First-principles data

When the relaxed (2 3 1) fault (1/2[1 -1 1] APB → R ≈ [0.61 -0.59 0.55]) in the CsCl-type phase of RuAl is calculated with r2SCAN (remark: it slid to another displacement vector as it relaxed), the interfacial excess volume per unit area is 0.12 angstrom, the shortest aluminum-aluminum distance is 2.59 angstrom, the minimum Al–Ru separation is 2.50 angstrom and the shortest ruthenium-ruthenium distance is 2.48 angstrom.
When the reaction CH2N* → CH2* + N* on Ni/Si-terminated NiSi(111) is calculated with harmonic transition-state theory on optB88-vdW//rev-vdW-DF2 (remark: the same calculation in rev-vdW-DF2 missed its lab check on barriers), the log10(kf/s⁻¹) at 200 °C is -1.5, the log10(kf/s⁻¹) at 300 °C is 1.2, the log10(kf/s⁻¹) at 400 °C is 3.1 and the log10 of the reverse rate coefficient in s⁻¹ per surface site at 300 °C, for unit coverages of the reacting species is -0.4.
When the gas-phase dissociation W(NtBu)(NMe2) → W(NtBu) + NMe2 is calculated with r2SCAN-D4//ωB97X-D3(BJ) (remark: not checked against measurements; a ground state's spin is unsure), the dissociation energy at 0 K is 3.66 eV.
When Si0.5Ge0.5(100)-(2×1), one Cl on each dimer atom, with 6.5 Cl nm⁻² subsequently substituted by F (1.23 nm² cell) is calculated with r2SCAN+rVV10 (remark: a rebuilt layer, which a real surface needn't reach; from a provisional projection; one random arrangement of the alloy), the average ICOHP of the F-Si bonds for added F coordinated to 1 Si is -8.28 eV and the mean ICOBI per F–Si bond, added F with 1 Si neighbours is 0.66.
When the reaction Ga (adatom) + Si (top layer) → Ga (top layer) + Si (adatom) (an adatom's exchange into the top layer) on clean Si(001)-(2×1) surface, εxx = εyy = +3.0% (2.51 nm² cell) is calculated with r2SCAN+rVV10 (remark: a bare dimer is flat rather than buckled in some state; on this stretched face a flat dimer may be lower), the ZPVE correction to the activation barrier is -0.01 eV and the ZPE correction to the reaction energy is 0.01 eV.
We ran ωB97M-V//r2SCAN+rVV10 on the reaction Si-H* + SiCl4 → Si-Cl* + SiHCl3 on Si(100)-(2×1), with one H on each dimer atom (1.18 nm² cell) (remark: not checked against measurements) and found that its reaction energy to the adsorbed products, relative to the separated reactants is -0.44 eV, its reaction energy between isolated reactants and isolated products is -0.08 eV and its energy cost of desorbing the volatile by-product is 0.36 eV.
We ran HSE06 ΔSCF on an O atom (bonded to 2 Si at 1.61 to 1.70 Å with an angle of 117°; 3.3 Å from the defect's centre; 0.5 Å into the Si from the interface) at a Si dangling bond (backed by three Si, a model of the Pb1 centre) (charge +1; 1.4 Å into the Si from the interface) in a stack of SiO2 on Si(001) under 1.5% biaxial compression (remark: atoms' shifts narrowly missed their lab check; one small model of the interface; includes this model's interface dipole) and found that its O 1s core-electron binding energy shift (ΔCEBE), zeroed at the interior average of the amorphous SiO2 film without the defect is -1.15 eV.
When an O atom (neighbours Ga at 1.89 Å (which has 4 O), Ga at 2.02 Å (4 O), Ga at 2.10 Å (6 O), In at 2.26 Å (5 O); 2.62 Å from the defect) at an O vacancy (charge +1; the missing O was bonded to 1 In and 2 Ga; nearest metals Ga at 1.9 Å, In at 2.2 Å, Ga at 2.4 Å, Ga at 3.4 Å and Ga at 3.7 Å) in amorphous In-Ga oxide (In:Ga = 1:5) is calculated with LAK on r2SCAN geometries (remark: a learned potential made the glass; this form is never the stable one in HSE06), the site-projected s spin magnetisation (PAW sphere) is 0.012 electrons and the atomic p spin population (PAW sphere) is 0.079 electrons.